| compound | symmetry | case | theory | calculated largest energy gap near the Fermi level [eV] | calculated energy gap between occupied and unoccupied states [eV] |
|---|---|---|---|---|---|
| Al₅As₂GaSb₄ | P3m1 | neutral As on the Sb site (AsSb) (site 4 of 4), 48-atom cell | hybrid DFT (HSE06) | 0.863 | 0.863 |